gaseous V(NtBu)F3⁻, doublet, anion of: (tert-butylimido)trifluorovanadium | ωB97X-D3(BJ) | largest F–V–N bond angle: 118 degrees